{"formula": "HfSi2N4", "sg": "C2/c", "xc": "r²SCAN", "E_f [eV/atom]": -1.35}
{"formula": "Mn3RuGaSb5", "sg": "P3m1", "xc": "r²SCAN+rVV10", "E_f [eV/atom]": -0.08}
{"formula": "CuGa2Si2N5", "sg": "#187", "xc": "r²SCAN", "E_f [eV/atom]": -0.52}
{"formula": "Lu3Fe2Si3", "sg": "#63", "xc": "GGA-PBEsol", "E_f [eV/atom]": -0.76}
{"formula": "CaMgZr2N4", "sg": "R-3m", "xc": "r²SCAN", "E_f [eV/atom]": -1.68}
{"formula": "SnW2Se6", "sg": "#7", "xc": "r²SCAN+rVV10", "E_f [eV/atom]": -0.44}
{"formula": "SrAcFeTaO6", "sg": "#2", "xc": "r²SCAN+U", "E_f [eV/atom]": -3.16}
{"formula": "BaSn2AsN", "sg": "#156", "xc": "r²SCAN", "E_f [eV/atom]": -0.30}